Computed values

- Ba2YAgO4 (space group No. 123), at 20 GPa: DFT-HSE06 volume strain ε_V -15.88 %
- MoW2Se3Te3 (space group No. 156), at 1 GPa: r2SCAN+rVV10 volume strain ε_V -2.420 %
- gamma-glycine (C2H5NO2) (space group P31), at 2 GPa: HSE06+D3 volume strain ε_V -5.777 %
- MnFe2Al4 (space group R-3m), at 20 GPa: DFT-PBEsol (remark: doubtful) volume strain ε_V -11.15 %